Relaxed structures from a DFT study of Cu on Y's site in YAl3N4 (Cm)

They can include metastable forms and reference structures, such as a clean host or a free molecule. Learned potentials proposed many of the starting structures, and made any amorphous part.

A periodic cell (Al27CuN36Y8, charge +2), relaxed in DD-RSH-CAM with forces of up to 0.27 eV/Å left:
72
Lattice="0 -9.8123 0 9.1326 0 5.0285 -8.6343 -4.9061 5.0669" pbc="T T T"
Y 0.045 -6.827 0.146
Y 0.046 -2.976 0.146
N 0.124 -4.902 1.114
N 0.168 -10.443 1.473
N 0.171 -9.183 1.473
Al 1.799 -4.904 1.999
Al 2.125 -8.299 2.129
Al 2.13 -1.514 2.133
Al -1.334 -4.906 2.292
Al -1.527 -11.31 2.506
Al -1.527 -8.318 2.507
N -1.127 -6.612 3.221
N -1.127 -3.201 3.224
N 4.767 -4.909 3.423
N 4.699 -8.191 3.478
N 4.697 -1.626 3.477
N -1.347 -9.814 3.612
N 1.287 -8.227 3.851
N 1.291 -4.905 3.858
N 1.29 -1.58 3.853
N -4.71 -9.809 4.004
N -4.598 -6.546 3.977
N -4.599 -3.261 3.977
Al 0.436 -6.555 4.357
Al 0.438 -3.254 4.356
Al -5.563 -11.475 4.464
Al 0.354 -9.811 4.524
Al 6.341 -8.199 4.47
Al -5.563 -8.145 4.464
Al -5.505 -4.905 4.495
Al 6.411 -4.904 4.481
Al 6.339 -1.609 4.468
Y -2.611 -6.555 4.982
Y 3.223 -4.906 5.015
Y -2.611 -3.261 4.983
Y 3.184 -11.433 5.094
Y 3.182 -8.193 5.091
Y -2.842 -9.814 5.215
N -2.513 -4.909 6.308
N -2.544 -11.525 6.43
N 3.269 -9.812 6.448
N -2.545 -8.104 6.43
N 0.121 -6.543 6.438
N 3.326 -6.531 6.388
N 0.123 -3.267 6.438
N 3.326 -3.284 6.39
N -5.916 -11.5 6.494
N 5.976 -11.413 6.516
N 0.091 -9.811 6.533
N 5.976 -8.209 6.517
N -5.913 -8.121 6.495
N -5.605 -4.905 6.546
N 6.008 -4.905 6.491
Al 5.028 -6.524 7.129
Al -0.829 -4.904 7.097
Al 5.028 -3.286 7.13
Al -0.824 -11.474 7.173
Al 4.963 -9.81 7.174
Al -0.825 -8.149 7.173
Al 1.847 -6.517 7.515
Al -3.897 -4.908 7.522
Al 1.847 -3.302 7.516
Al -3.974 -11.484 7.571
Al 1.799 -9.815 7.591
Al -3.975 -8.147 7.572
N 2.006 -4.909 8.54
N 1.9 -11.488 8.555
N 1.899 -8.143 8.556
N -1.454 -4.903 8.965
N -1.34 -11.482 9.08
N -1.34 -8.137 9.08
Cu 0.381 -4.906 9.545

A periodic cell (Al27CuN36Y8, charge +1, net moment 3 μB), relaxed in DD-RSH-CAM with forces of up to 0.18 eV/Å left:
72
Lattice="0 -9.8123 0 9.1326 0 5.0285 -8.6343 -4.9061 5.0669" pbc="T T T"
N 0.128 -8.427 1.271
N 0.135 -4.908 1.258
N 0.129 -1.389 1.272
Al 1.878 -8.249 2.071
Al 1.827 -4.905 2.053
Al 1.876 -1.561 2.072
Al -1.369 -11.379 2.43
Al -1.371 -8.244 2.431
Al -1.331 -4.906 2.394
N -1.192 -6.57 3.368
N 4.722 -4.907 3.418
N -1.192 -3.241 3.368
N -1.246 -9.811 3.477
N 4.736 -8.183 3.467
N 4.735 -1.631 3.466
N 1.296 -8.19 3.916
N 1.29 -4.904 3.92
N 1.295 -1.62 3.918
N -4.648 -9.809 3.975
N -4.628 -6.525 3.99
N -4.627 -3.281 3.989
Al 0.414 -6.55 4.412
Al 0.414 -3.26 4.412
Al -5.53 -11.454 4.475
Al 0.389 -9.811 4.459
Al -5.53 -8.166 4.475
Al 6.328 -8.13 4.499
Al -5.554 -4.904 4.514
Al 6.342 -4.904 4.451
Al 6.328 -1.68 4.499
Y -2.667 -6.52 5.045
Y 3.216 -4.905 5.034
Y -2.667 -3.295 5.044
Y -8.608 -11.547 5.076
Y -2.731 -9.813 5.079
Y 3.204 -8.165 5.058
Y -8.608 -8.079 5.076
Y 3.205 -1.644 5.058
N -2.572 -11.479 6.388
N 3.333 -9.811 6.383
N -2.571 -8.147 6.388
N 3.336 -6.52 6.407
N 3.336 -3.29 6.407
N -5.861 -11.475 6.519
N 0.096 -9.811 6.502
N 6.01 -8.177 6.497
N -5.862 -8.147 6.519
N 0.123 -6.547 6.485
N -2.495 -4.907 6.465
N 6.016 -4.904 6.494
N 0.124 -3.263 6.487
N 6.011 -1.631 6.497
N -5.742 -4.905 6.552
Al -0.858 -11.449 7.134
Al 5.031 -9.81 7.132
Al -0.858 -8.174 7.134
Al 5.045 -6.522 7.139
Al -0.747 -4.905 7.105
Al 5.046 -3.286 7.139
Al -4.036 -11.464 7.519
Al 1.863 -9.812 7.511
Al -4.037 -8.162 7.518
Al 1.861 -6.534 7.52
Al -4.01 -4.907 7.537
Al 1.861 -3.277 7.52
N 1.978 -11.449 8.492
N 1.979 -8.175 8.491
N 1.883 -4.905 8.579
N -1.395 -11.444 9.019
N -1.394 -8.176 9.018
N -1.405 -4.904 8.998
Cu 0.606 -4.907 10.013

A periodic cell (Al27CuN36Y8, charge +1, net moment 1 μB), relaxed in DD-RSH-CAM with forces of up to 0.18 eV/Å left:
72
Lattice="0 -9.8123 0 9.1326 0 5.0285 -8.6343 -4.9061 5.0669" pbc="T T T"
Y 0.028 -6.665 0.032
Y 0.029 -3.147 0.032
N 0.136 -4.907 1.239
N 0.117 -8.485 1.289
N 0.119 -1.327 1.288
Al 1.874 -8.26 2.08
Al 1.823 -4.905 2.053
Al 1.872 -1.549 2.079
Al -1.373 -11.36 2.436
Al -1.376 -8.262 2.438
Al -1.33 -4.906 2.382
N -1.18 -6.574 3.348
N -1.178 -3.237 3.348
N 4.725 -4.907 3.419
N -1.263 -9.811 3.508
N 4.738 -8.189 3.467
N 4.738 -1.624 3.465
N 1.296 -8.197 3.921
N 1.29 -4.905 3.918
N 1.295 -1.612 3.922
N -4.663 -9.81 3.978
N -4.623 -6.528 3.988
N -4.624 -3.279 3.987
Al 0.419 -6.554 4.408
Al 0.42 -3.255 4.408
Al -5.537 -11.458 4.472
Al 0.38 -9.811 4.478
Al -5.537 -8.163 4.472
Al 6.33 -8.133 4.499
Al -5.541 -4.904 4.501
Al 6.349 -4.904 4.457
Al 6.33 -1.676 4.498
Y -2.657 -6.536 5.033
Cu -8.43 -4.906 5.011
Y 3.216 -4.904 5.032
Y -2.657 -3.277 5.032
Y 3.207 -11.449 5.055
Y -2.755 -9.814 5.099
Y 3.206 -8.176 5.056
N -2.571 -11.485 6.399
N 3.324 -9.813 6.393
N -2.571 -8.143 6.398
N 3.336 -6.528 6.4
N -2.501 -4.906 6.43
N 3.336 -3.282 6.4
N -5.873 -11.479 6.519
N 0.087 -9.811 6.516
N 6.009 -8.183 6.5
N -5.874 -8.143 6.518
N 0.12 -6.548 6.475
N 6.011 -4.904 6.496
N 0.121 -3.263 6.476
N 6.01 -1.625 6.499
N -5.737 -4.904 6.551
Al -0.857 -11.452 7.142
Al 5.023 -9.811 7.137
Al -0.857 -8.171 7.141
Al 5.044 -6.529 7.136
Al -0.757 -4.905 7.096
Al 5.045 -3.279 7.136
Al -4.037 -11.47 7.521
Al 1.852 -9.813 7.518
Al -4.038 -8.156 7.521
Al 1.853 -6.538 7.505
Al -4 -4.907 7.523
Al 1.853 -3.275 7.505
N 1.965 -11.456 8.499
N 1.965 -8.169 8.497
N 1.908 -4.907 8.534
N -1.385 -11.447 9.029
N -1.385 -8.173 9.029
N -1.415 -4.904 8.971

A periodic cell (Al27CuN36Y8, net moment 2 μB), relaxed in DD-RSH-CAM:
72
Lattice="0 -9.8123 0 9.1326 0 5.0285 -8.6343 -4.9061 5.0669" pbc="T T T"
Y 0.025 -6.671 0.024
Y 0.025 -3.14 0.024
N 0.144 -4.907 1.243
N 0.14 -8.443 1.301
N 0.14 -1.368 1.301
Al 1.862 -8.268 2.083
Al 1.83 -4.905 2.056
Al 1.862 -1.542 2.083
Al -1.349 -11.364 2.435
Al -1.349 -8.258 2.436
Al -1.315 -4.905 2.39
N -1.178 -6.57 3.359
N 4.73 -4.907 3.422
N -1.176 -3.24 3.359
N -1.248 -9.811 3.513
N 4.75 -8.195 3.456
N 4.75 -1.618 3.454
N 1.308 -8.193 3.946
N 1.287 -4.905 3.926
N 1.308 -1.616 3.947
N -4.653 -9.81 3.979
N -4.639 -6.53 3.98
N -4.639 -3.279 3.98
Al 0.414 -6.553 4.431
Al 0.415 -3.256 4.432
Al -5.537 -11.456 4.476
Al 0.393 -9.811 4.491
Al -5.538 -8.166 4.475
Al 6.375 -8.202 4.461
Al -5.581 -4.905 4.512
Al 6.357 -4.904 4.452
Al 6.375 -1.606 4.46
Y -2.671 -6.537 5.02
Y 3.218 -4.903 5.028
Y -2.671 -3.275 5.018
Y -2.745 -9.816 5.098
Y 3.232 -8.178 5.052
Y 3.234 -1.636 5.051
N -2.571 -11.48 6.396
N 3.33 -9.813 6.394
N -2.572 -8.148 6.395
N 3.333 -6.524 6.395
N -2.534 -4.906 6.373
N 3.333 -3.287 6.396
N -5.863 -11.479 6.526
N 0.092 -9.811 6.521
N 6.014 -8.186 6.511
N -5.864 -8.142 6.526
N 0.105 -6.545 6.485
N 6.018 -4.904 6.499
N 0.106 -3.266 6.486
N 6.015 -1.622 6.509
N -5.74 -4.905 6.558
Al -0.858 -11.456 7.141
Al 5.034 -9.81 7.135
Al -0.859 -8.167 7.141
Al 5.044 -6.531 7.13
Al -0.83 -4.905 7.141
Al 5.045 -3.277 7.131
Al -4.032 -11.474 7.525
Al 1.857 -9.814 7.521
Al -4.033 -8.152 7.525
Al 1.849 -6.523 7.514
Al -3.998 -4.906 7.504
Al 1.849 -3.291 7.514
N 1.973 -11.457 8.496
N 1.972 -8.17 8.494
N 1.887 -4.907 8.552
N -1.387 -11.451 9.021
N -1.387 -8.169 9.021
N -1.313 -4.904 9.013
Cu 0.449 -4.905 9.925

A periodic cell (Al27CuN36Y8, charge -1, net moment 1 μB), relaxed in DD-RSH-CAM with forces of up to 0.15 eV/Å left:
72
Lattice="0 -9.8123 0 9.1326 0 5.0285 -8.6343 -4.9061 5.0669" pbc="T T T"
N 0.142 -8.331 1.279
N 0.145 -4.907 1.269
N 0.143 -1.481 1.279
Al 1.822 -8.242 2.052
Al 1.833 -4.906 2.055
Al 1.823 -1.57 2.051
Al -1.307 -8.228 2.412
Al -1.31 -4.905 2.411
Al -1.306 -1.581 2.411
N 4.739 -8.18 3.449
N -1.194 -6.553 3.399
N 4.718 -4.905 3.429
N -1.192 -3.255 3.399
N 4.74 -1.631 3.448
N -1.223 -9.811 3.475
N 1.299 -8.185 3.946
N 1.294 -4.905 3.937
N 1.299 -1.626 3.947
N -4.639 -9.81 3.965
N -4.639 -6.529 3.983
N -4.639 -3.279 3.982
Al 0.405 -6.548 4.444
Al 6.347 -4.905 4.444
Al 0.407 -3.263 4.444
Al -5.528 -11.452 4.474
Al 0.398 -9.812 4.467
Al -5.528 -8.17 4.474
Al 6.368 -8.207 4.462
Al -5.601 -4.905 4.515
Al 6.369 -1.603 4.462
Y 3.225 -8.165 5.04
Y -2.688 -6.534 5.033
Y 3.215 -4.906 5.037
Y -2.687 -3.279 5.032
Y 3.227 -1.649 5.04
Y -8.614 -11.538 5.061
Y -2.721 -9.814 5.057
Cu 9.076 -9.812 5.052
Y -8.614 -8.086 5.061
N -2.57 -11.461 6.382
N 3.344 -9.813 6.366
N -2.57 -8.166 6.382
N 3.34 -6.528 6.393
N -2.535 -4.907 6.389
N 3.339 -3.285 6.395
N -5.835 -11.461 6.521
N 0.097 -9.812 6.511
N -5.835 -8.162 6.522
N 6.015 -8.179 6.509
N 0.102 -6.544 6.501
N 6.018 -4.905 6.499
N 0.102 -3.267 6.502
N 6.015 -1.629 6.508
N -5.755 -4.905 6.563
Al -0.864 -11.453 7.138
Al 5.05 -9.81 7.12
Al -0.864 -8.17 7.138
Al 5.05 -6.537 7.135
Al 5.05 -3.272 7.135
Al -0.833 -4.905 7.186
Al -4.035 -11.461 7.512
Al 1.877 -9.811 7.503
Al -4.035 -8.163 7.513
Al 1.86 -6.51 7.53
Al -4.009 -4.905 7.513
Al 1.859 -3.3 7.532
N 2.001 -11.447 8.475
N 2.001 -8.176 8.475
N 1.907 -4.905 8.557
N -1.411 -11.45 9.009
N -1.411 -8.171 9.009
N -1.353 -4.904 9.032

A periodic cell (Al27CuN36Y8, charge -2), relaxed in DD-RSH-CAM with forces of up to 0.18 eV/Å left:
72
Lattice="0 -9.8123 0 9.1326 0 5.0285 -8.6343 -4.9061 5.0669" pbc="T T T"
N 0.156 -8.262 1.324
N 0.134 -4.906 1.257
N 0.157 -1.549 1.323
Al 1.82 -4.905 2.039
Al 1.817 -8.241 2.053
Al 1.817 -1.568 2.052
Al -1.293 -8.231 2.404
Al -1.302 -4.906 2.416
Al -1.293 -1.58 2.402
N 4.732 -8.173 3.447
N -1.206 -6.549 3.414
N 4.712 -4.907 3.43
N -1.203 -3.261 3.414
N 4.732 -1.642 3.446
N -1.221 -9.812 3.482
N 1.291 -4.905 3.931
N -4.63 -9.81 3.963
N 1.298 -8.183 3.968
N -4.637 -6.532 3.983
N -4.636 -3.275 3.982
N 1.297 -1.625 3.969
Al 0.396 -6.547 4.447
Al 0.398 -3.263 4.447
Al -5.522 -11.45 4.473
Al 0.398 -9.811 4.475
Al -5.521 -8.171 4.473
Al 6.375 -8.212 4.458
Al -5.617 -4.905 4.521
Al 6.341 -4.904 4.451
Al 6.374 -1.596 4.459
Y 3.225 -8.168 5.04
Y -2.692 -6.535 5.035
Y 3.21 -4.905 5.035
Y -2.691 -3.28 5.035
Y 3.226 -1.645 5.04
Y -2.72 -9.812 5.061
N -2.567 -11.459 6.39
N 3.354 -9.812 6.37
N -2.566 -8.168 6.39
N 3.345 -6.532 6.384
N -2.539 -4.908 6.383
N 3.346 -3.28 6.386
N -5.819 -11.451 6.517
N 0.097 -9.812 6.523
N -5.819 -8.171 6.517
N 6.011 -8.175 6.514
N 0.1 -6.546 6.501
N 6.018 -4.904 6.505
N 0.1 -3.264 6.502
N 6.011 -1.633 6.512
N -5.744 -4.905 6.575
Al -0.862 -11.454 7.148
Al 5.059 -9.81 7.119
Al -0.861 -8.169 7.148
Al 5.049 -6.538 7.135
Al 5.049 -3.271 7.136
Al -0.837 -4.905 7.203
Al -4.039 -11.46 7.513
Al 1.884 -9.812 7.506
Al -4.039 -8.166 7.513
Al 1.865 -6.508 7.537
Al -4 -4.907 7.523
Al 1.864 -3.306 7.537
N 2.02 -11.446 8.467
N 2.02 -8.179 8.468
N 1.966 -4.906 8.496
N -1.426 -11.445 9.009
N -1.426 -8.175 9.008
N -1.439 -4.904 8.996
Cu 0.417 -4.903 10.031
Y 0.519 -11.567 10.076
Y 0.518 -8.057 10.077

A periodic cell (Al27CuN36Y8, charge +2, net moment 2 μB), relaxed in DD-RSH-CAM with forces of up to 0.18 eV/Å left:
72
Lattice="0 -9.8123 0 9.1326 0 5.0285 -8.6343 -4.9061 5.0669" pbc="T T T"
Y 0.046 -6.804 0.159
Y 0.047 -3.003 0.158
N 0.13 -4.905 1.137
N 0.155 -9.104 1.404
N 0.155 -0.707 1.404
Al 1.803 -4.905 2.016
Al 2.021 -8.325 2.115
Al 2.019 -1.484 2.116
Al -1.328 -4.906 2.308
Al -1.464 -11.288 2.473
Al -1.465 -8.337 2.473
N -1.121 -6.618 3.224
N -1.121 -3.194 3.225
N 4.761 -4.906 3.413
N 4.716 -8.196 3.476
N 4.716 -1.617 3.476
N -1.325 -9.812 3.608
N 1.298 -8.224 3.889
N 1.293 -4.905 3.874
N 1.298 -1.586 3.889
N -4.7 -9.81 4.014
N -4.603 -6.545 3.981
N -4.604 -3.264 3.98
Al 0.443 -6.56 4.361
Al 0.442 -3.25 4.362
Al -5.56 -11.473 4.477
Al 0.364 -9.812 4.529
Al 6.335 -8.186 4.471
Al -5.561 -8.149 4.478
Al -5.497 -4.905 4.513
Al 6.406 -4.905 4.472
Al 6.335 -1.624 4.471
Y -2.613 -6.559 4.974
Y 3.228 -4.908 5.013
Y -2.614 -3.256 4.974
Y 3.201 -11.43 5.086
Y 3.201 -8.196 5.084
Y -2.819 -9.815 5.197
N -2.528 -4.908 6.31
N -2.553 -11.524 6.429
N -2.554 -8.105 6.428
N 3.334 -6.528 6.393
N 3.334 -3.287 6.393
N -5.93 -11.513 6.507
N 5.994 -11.412 6.511
N 0.087 -9.812 6.545
N 3.275 -9.813 6.457
N 5.993 -8.211 6.513
N -5.93 -8.107 6.509
N 0.119 -6.54 6.455
N -5.635 -4.905 6.549
N 6.013 -4.905 6.491
N 0.12 -3.273 6.456
Al -0.839 -4.906 7.048
Al 5.041 -6.529 7.131
Al 5.04 -3.282 7.131
Al -0.834 -11.471 7.177
Al 4.978 -9.812 7.178
Al -0.835 -8.154 7.177
Al 1.861 -6.534 7.508
Al -3.932 -4.907 7.512
Al 1.861 -3.28 7.509
Al -4.003 -11.491 7.557
Al 1.801 -9.813 7.595
Al -4.003 -8.134 7.556
N 1.904 -11.488 8.562
N 1.904 -8.139 8.562
N 1.983 -4.908 8.568
N -1.415 -4.904 8.986
N -1.335 -11.482 9.081
N -1.334 -8.139 9.081
Cu 0.377 -4.906 9.541

A periodic cell (Al27CuN36Y8, charge +1, net moment 1 μB), relaxed in DD-RSH-CAM with forces of up to 0.32 eV/Å left:
72
Lattice="0 -9.8123 0 9.1326 0 5.0285 -8.6343 -4.9061 5.0669" pbc="T T T"
Y 0.047 -2.97 0.131
Y 0.05 -6.784 0.154
N 0.128 -4.878 1.143
N 0.145 -9.061 1.325
N 0.15 -0.846 1.403
Al 1.792 -4.896 2.021
Al 1.917 -8.365 2.101
Al 1.912 -1.468 2.124
Al -1.315 -4.895 2.313
Al -1.393 -8.357 2.446
Al -1.387 -11.282 2.467
N -1.105 -6.617 3.218
N -1.119 -3.203 3.258
N 4.753 -4.908 3.41
N 4.731 -8.201 3.47
N 4.734 -1.62 3.472
N -1.308 -9.807 3.62
N 1.298 -8.228 3.919
N 1.298 -4.908 3.889
N 1.307 -11.415 3.954
N -4.701 -9.811 4.019
N -4.602 -6.545 3.979
N -4.612 -3.264 3.983
Al 0.444 -6.564 4.37
Al 0.44 -3.254 4.396
Al -5.567 -11.475 4.485
Al 0.371 -9.818 4.548
Al 6.351 -8.198 4.462
Al -5.562 -8.147 4.488
Al -5.515 -4.91 4.519
Al 6.403 -4.902 4.467
Al 6.351 -1.614 4.467
Y -2.604 -6.568 4.953
Y 3.229 -4.901 5.018
Y -2.621 -3.254 4.969
Y 3.225 -11.425 5.08
Y 3.212 -8.195 5.069
Y -2.812 -9.817 5.188
N -2.542 -4.917 6.294
N -2.559 -11.521 6.429
N -2.562 -8.108 6.419
N 3.34 -6.53 6.386
N 3.34 -3.278 6.394
N -5.957 -11.522 6.507
N 6.011 -11.411 6.521
N 3.289 -9.805 6.453
N 6.011 -8.213 6.514
N -5.937 -8.105 6.517
N 0.112 -6.541 6.456
N 6.016 -4.902 6.493
N 0.111 -3.278 6.469
N 0.084 -9.812 6.557
N -5.663 -4.915 6.565
Al 5.05 -6.537 7.126
Al -0.855 -4.909 7.061
Al 5.048 -3.271 7.133
Al -0.837 -11.472 7.181
Al 4.997 -9.81 7.175
Al -0.842 -8.154 7.174
Al -4.018 -8.129 7.546
Al 1.864 -6.525 7.507
Al -3.949 -4.915 7.5
Al 1.863 -3.287 7.514
Al -4.016 -11.498 7.552
Al 1.812 -9.809 7.588
N 1.918 -8.136 8.547
N 1.984 -4.903 8.543
N 1.909 -11.482 8.552
N -1.415 -4.91 8.956
N -1.338 -11.477 9.077
N -1.342 -8.143 9.069
Cu 0.385 -4.808 9.603

A periodic cell (Al27CuN36Y8, charge +4), relaxed in HSE06 with forces of up to 0.30 eV/Å left:
72
Lattice="0 -9.8123 0 9.1326 0 5.0285 -8.6343 -4.9061 5.0669" pbc="T T T"
Y 0.053 -6.709 0.117
Y 0.143 -2.921 0.185
N 0.775 -9.866 1.204
N 0.138 -4.829 1.169
N 2.15 -0.073 1.285
N 0.29 -8.72 1.369
Al 1.829 -4.889 2.028
Al 2.076 -8.097 2.178
Al -1.33 -4.928 2.34
Al -1.472 -8.313 2.448
Al 2.561 -1.667 2.379
Al -1.703 -11.45 2.635
N 4.378 -1.597 3.245
N -1.156 -6.64 3.261
N -1.203 -3.249 3.332
N -1.239 -9.885 3.444
N 4.703 -8.165 3.459
N 4.793 -4.904 3.468
N 1.317 -8.233 3.88
N 1.27 -4.923 3.871
N 1.358 -1.644 3.853
N -4.622 -9.834 4.034
N 7.284 -6.573 4.023
N -4.68 -6.534 4.017
N -4.708 -3.349 4.038
N 6.822 -9.856 4.14
N 7.312 -3.224 4.067
Al -5.692 -4.956 4.335
Al 0.43 -6.596 4.352
Al 0.443 -3.253 4.356
Al -5.548 -11.468 4.486
Al 0.426 -9.864 4.453
Al -5.54 -8.201 4.493
Al 6.414 -4.906 4.523
Al 6.282 -8.088 4.62
Al 6.375 -1.743 4.704
Y -2.67 -6.561 4.995
Y 3.201 -4.944 5.017
Y 3.195 -8.218 5.09
Y -2.721 -3.314 5.063
Y 3.191 -11.473 5.19
Y -2.687 -9.819 5.159
N -2.537 -11.509 6.412
N -2.508 -8.126 6.431
N 0.186 -6.624 6.36
N 3.342 -6.559 6.404
N -2.354 -4.951 6.357
N 3.319 -3.359 6.433
N 0.172 -3.233 6.377
N -5.831 -11.435 6.521
N 0.089 -9.832 6.502
N 3.28 -9.814 6.478
N -5.82 -8.2 6.494
N 6.013 -4.934 6.531
N 5.966 -8.19 6.574
N 5.897 -1.694 6.579
Al -0.575 -4.936 6.796
Al -0.826 -11.477 7.164
Al 4.957 -9.787 7.212
Al -0.801 -8.17 7.175
Al 5.024 -6.534 7.162
Al 4.983 -3.397 7.194
Al -3.969 -8.236 7.516
Al 1.84 -6.594 7.474
Al 1.815 -3.289 7.504
Al -3.971 -11.441 7.561
Al 1.783 -9.825 7.585
Al -3.25 -4.921 7.932
N 1.923 -11.486 8.54
N 1.785 -4.953 8.467
N 1.902 -8.181 8.572
Cu 0.041 -4.95 9.138

A periodic cell (Al27CuN36Y8, charge +2), relaxed in HSE06 with forces of up to 0.17 eV/Å left:
72
Lattice="0 -9.8123 0 9.1326 0 5.0285 -8.6343 -4.9061 5.0669" pbc="T T T"
Y 0.046 -6.821 0.159
Y 0.047 -2.987 0.158
N 0.131 -4.905 1.128
N 0.151 -9.101 1.363
N 0.15 -0.71 1.362
Al 1.805 -4.905 2.011
Al 2.015 -8.323 2.107
Al 2.014 -1.486 2.107
Al -1.326 -4.906 2.3
Al -1.461 -11.292 2.462
Al -1.461 -8.333 2.462
N -1.12 -6.617 3.221
N -1.121 -3.196 3.222
N 4.757 -4.907 3.414
N 4.709 -8.192 3.478
N 4.708 -1.622 3.478
N -1.317 -9.813 3.595
N 1.297 -8.224 3.883
N 1.3 -4.905 3.874
N 1.296 -1.586 3.883
N -4.699 -9.81 4.014
N -4.594 -6.544 3.989
N -4.595 -3.264 3.988
Al 0.447 -6.558 4.362
Al 0.445 -3.252 4.362
Al -5.558 -11.473 4.483
Al 0.367 -9.811 4.528
Al 6.326 -8.174 4.482
Al -5.559 -8.149 4.484
Al -5.487 -4.905 4.523
Al 6.41 -4.905 4.472
Al 6.325 -1.635 4.481
Y -2.6 -6.555 4.98
Y 3.228 -4.909 5.021
Y -2.601 -3.259 4.98
Y 3.193 -11.432 5.089
Y 3.195 -8.194 5.087
Y -2.813 -9.815 5.19
N -2.513 -4.908 6.338
N -2.554 -11.522 6.427
N -2.556 -8.106 6.427
N 3.331 -6.527 6.406
N 3.331 -3.289 6.407
N -5.928 -11.513 6.504
N 0.088 -9.812 6.539
N 3.272 -9.813 6.455
N 5.989 -8.207 6.51
N -5.929 -8.107 6.505
N 0.123 -6.544 6.45
N -5.633 -4.905 6.544
N 6.012 -4.905 6.486
N 0.125 -3.268 6.451
N 5.99 -1.602 6.507
Al 5.045 -6.526 7.137
Al -0.812 -4.906 7.059
Al 5.045 -3.284 7.137
Al -0.833 -11.468 7.179
Al 4.979 -9.811 7.176
Al -0.834 -8.156 7.179
Al 1.851 -6.54 7.516
Al -3.937 -4.907 7.521
Al 1.851 -3.276 7.518
Al -4.012 -11.488 7.553
Al 1.797 -9.814 7.598
Al -4.013 -8.138 7.553
N 1.903 -11.487 8.563
N 1.903 -8.141 8.563
N 1.981 -4.909 8.589
N -1.424 -4.903 9.019
N -1.337 -11.482 9.081
N -1.337 -8.139 9.08
Cu 0.36 -4.908 9.517

A periodic cell (Al27CuN36Y8, charge +4), relaxed in DD-RSH-CAM with forces of up to 0.18 eV/Å left:
72
Lattice="0 -9.8123 0 9.1326 0 5.0285 -8.6343 -4.9061 5.0669" pbc="T T T"
Y 0.055 -6.712 0.107
Y 0.132 -2.95 0.173
N 0.786 -9.841 1.229
N 0.137 -4.84 1.176
N 2.152 -9.865 1.313
N 0.296 -8.7 1.386
Al 1.826 -4.888 2.033
Al 2.064 -8.084 2.19
Al -1.331 -4.932 2.345
Al 2.562 -1.662 2.384
Al -1.465 -8.317 2.455
Al -1.709 -11.452 2.642
N 4.381 -1.599 3.247
N -1.154 -6.641 3.269
N -1.2 -3.249 3.333
N -1.242 -9.89 3.451
N 4.715 -8.164 3.464
N 4.792 -4.906 3.466
N 1.318 -8.226 3.899
N 1.266 -4.923 3.872
N 1.361 -1.643 3.863
N -4.625 -9.835 4.032
N 7.284 -6.576 4.021
N -4.684 -6.533 4.008
N -4.703 -3.346 4.028
N 6.825 -9.862 4.116
N 7.303 -3.227 4.061
Al -5.689 -4.952 4.313
Al 0.428 -6.595 4.358
Al 0.443 -3.254 4.358
Al -5.55 -11.47 4.479
Al 0.424 -9.862 4.455
Al -5.54 -8.199 4.488
Al 6.407 -4.911 4.519
Al 6.288 -8.098 4.616
Al 6.375 -1.741 4.697
Y -2.679 -6.564 4.994
Y 3.199 -4.944 5.013
Y 3.201 -8.217 5.09
Y -2.727 -3.315 5.064
Y 3.198 -11.471 5.194
Y -2.693 -9.814 5.161
N -2.541 -11.509 6.411
N -2.516 -8.126 6.43
N 0.182 -6.617 6.372
N 3.346 -6.559 6.401
N -2.364 -4.952 6.352
N 3.323 -3.36 6.426
N 0.169 -3.24 6.382
N -5.833 -11.433 6.524
N 0.087 -9.833 6.508
N 3.284 -9.811 6.48
N -5.825 -8.194 6.496
N 6.014 -4.937 6.534
N 5.975 -8.195 6.576
N 5.902 -1.694 6.576
Al -0.589 -4.936 6.789
Al -0.833 -11.48 7.161
Al 4.958 -9.785 7.212
Al -0.812 -8.168 7.166
Al 5.026 -6.538 7.157
Al 4.984 -3.398 7.186
Al -3.97 -8.236 7.517
Al 1.846 -6.589 7.472
Al 1.821 -3.294 7.497
Al -3.967 -11.445 7.563
Al 1.788 -9.825 7.581
Al -3.251 -4.921 7.929
N 1.926 -11.487 8.533
N 1.8 -4.952 8.451
N 1.907 -8.182 8.568
Cu 0.048 -4.953 9.136

A periodic cell (Al27CuN36Y8, charge +4), relaxed in r2SCAN with forces of up to 0.53 eV/Å left:
72
Lattice="0 -9.8123 0 9.1326 0 5.0285 -8.6343 -4.9061 5.0669" pbc="T T T"
Y 0.051 -6.704 0.122
Y 0.137 -2.907 0.19
N 0.761 -9.883 1.179
N 0.14 -4.82 1.178
N 2.156 -0.08 1.268
N 0.275 -8.718 1.36
Al 1.831 -4.887 2.03
Al 2.063 -8.107 2.177
Al -1.332 -4.925 2.344
Al 2.563 -1.661 2.38
Al -1.466 -8.323 2.451
Al -1.706 -11.456 2.642
N -1.141 -6.643 3.247
N 4.378 -1.594 3.239
N -1.196 -3.254 3.336
N -1.235 -9.893 3.448
N 4.71 -8.167 3.459
N 4.792 -4.903 3.452
N 1.305 -8.236 3.879
N 1.272 -4.921 3.872
N 1.356 -1.644 3.852
N -4.631 -9.836 4.029
N 7.276 -6.572 4.017
N -4.679 -6.527 4.013
N -4.707 -3.352 4.037
N 6.831 -9.852 4.133
N 7.304 -3.223 4.053
Al 0.433 -6.59 4.354
Al -5.692 -4.955 4.352
Al 0.446 -3.255 4.363
Al -5.546 -11.471 4.489
Al 0.424 -9.867 4.455
Al -5.529 -8.199 4.493
Al 6.408 -4.904 4.518
Al 6.284 -8.087 4.625
Al 6.378 -1.742 4.703
Y -2.66 -6.563 4.992
Y 3.21 -4.944 5.015
Y 3.192 -8.209 5.085
Y -2.718 -3.328 5.073
Y 3.198 -11.474 5.193
Y -2.689 -9.806 5.157
N -2.546 -11.509 6.417
N -2.514 -8.122 6.437
N 0.19 -6.624 6.362
N 3.349 -6.557 6.412
N -2.351 -4.958 6.364
N 3.32 -3.359 6.442
N 0.173 -3.231 6.383
N -5.839 -11.441 6.519
N 0.089 -9.834 6.505
N 3.282 -9.809 6.479
N -5.823 -8.197 6.491
N 6.014 -4.932 6.529
N 5.971 -8.191 6.575
N 5.895 -1.693 6.577
Al -0.575 -4.937 6.816
Al -0.833 -11.477 7.162
Al 4.962 -9.786 7.208
Al -0.804 -8.169 7.167
Al 5.033 -6.537 7.162
Al 4.988 -3.394 7.194
Al -3.986 -8.233 7.506
Al 1.841 -6.599 7.469
Al 1.812 -3.283 7.504
Al -3.991 -11.447 7.555
Al 1.782 -9.825 7.581
Al -3.257 -4.921 7.929
N 1.927 -11.483 8.537
N 1.789 -4.955 8.459
N 1.909 -8.181 8.572
Cu 0.059 -4.948 9.176
